First-principles data

When Ca3Cu3AsPSb in P-62c is calculated with PBEsol, the energy of formation is -0.73 eV/atom.
We ran HSE06 on the (11-20) facet of SrTiF$_6$ (strontium fluorotitanate) in R-3m (14.3-Å-thick slab) and found that its electron affinity is 4.13 eV.
When a (110) surface slab of CuIr (~8 Å thick ({110} of the parent tetragonal lattice), outermost Cu replaced by Ni) is calculated with BEEF-vdW (remark: doubtful), the work function is 5.43 eV.
We ran HSE06+D3(BJ) on beta-diarsenic tritelluride and found that its calculated widest gap near the Fermi level is 0.277 eV and its calculated gap between filled and empty levels is 0.277 eV. In experiments on As2Te3 (monoclinic, C2/m), the band gap is 1.0 eV (0 K).
When Sr2Co3O5 in Immm is calculated with r²SCAN, the density of states within about 0.4 eV of the Fermi level is 0.504 states/eV per atom, the spin polarisation near the Fermi level is -81.15 % and the largest spin moment on one atom is 2.567 μB.
When W incorporated on the vanadium sublattice in V$_3$S$_4$ (trivanadium tetrasulfide) in P6$_3$/m (1 in every 12 substituted) is calculated with r²SCAN, the density of states within about 0.4 eV of the Fermi level is 0.450 states/eV per atom.
When W incorporated on the Mo sublattice (site 1 of 4) in Mo$_7$Nb in P4/mmm (1 in every 28 substituted) is calculated with r²SCAN, the lattice constant a is 4.478 Å, the lattice constant c is 6.339 Å, the mean distance from the doped site to its 8 nearest neighbours is 2.736 Å and the change in volume per atom is 0.052 %.
We ran r2SCAN+rVV10 on the (10-10) surface of kotulskite (PdTe) in P63/mmc (7.2 Å film) (remark: doubtful) and found that its density of states within about 0.2 eV of the Fermi level is 0.497 states/eV per atom.